DFT-PBE gives BeCdSn2P4 in I-4 a calculated lowest direct band-gap energy E$_{dir}$ of 0.719 eV.

DFT-r2SCAN gives Zn$_{4}$Te$_{2}$SSe in Amm2 (remark: doubtful: it includes the strain energy of another functional's geometry) an enthalpy of formation of -0.7 eV per atom.

DFT-PBE gives a (001) film of WMo (about 10 Å thick ({211} on the underlying cubic axes), with Ge for the outermost W) a density of states within about 0.2 eV of the Fermi energy of 0.531 states/eV per atom.

rev-vdW-DF2 gives the (010) surface of CoNiGe2 in Pmc21 (11.9 Å film) a work function φ of 4.6 eV.

DFT-PBE gives a Bi$_\text{Hf}$ center in Mg$_{2}$GeHfO$_{6}$ in R3 (on 1 of 4 sublattice sites) (remark: doubtful: it includes the strain energy of another functional's geometry) a ΔE$_{sub}$ of 8.4 eV.

DFT-r2SCAN predicts that a Ge$_\text{Si}$ center (site 1 of 4) in Ti$_{3}$IrSi$_{4}$ in Pm (on 1 of 16 sublattice sites) has a density of states within about 0.4 eV of the Fermi energy of 0.507 states/eV per atom.

DFT (LDA) predicts that a Cd$_\text{Al}$ center in ScAlO$_{3}$ in R3c (on 1 of 8 sublattice sites) has a total spin moment m$_{s}$ of the cell of 1 μ_B and a max. atomic spin moment m$_{s}$ of 0.098 μ_B.

As measured, undoped B4C (R-3m) has a band gap of 2.09 eV (boron carbide, exact stoichiometry not stated; later revised value). HSEsol predicts that a Vac$_\text{B}$ (q = 0) center (next to 5 B and 1 C) in rhombohedral B$_{4}$C in R$\bar{3}$m (calculated in a cell of 60 atoms) has a calculated widest band gap in the vicinity of the Fermi level of 0.811 eV, a calculated E$_{LUMO}$ − E$_{HOMO}$ of 0.811 eV, a total spin moment m$_{s}$ of the cell of 1 μ_B and a max. atomic spin moment m$_{s}$ of 0.151 μ_B.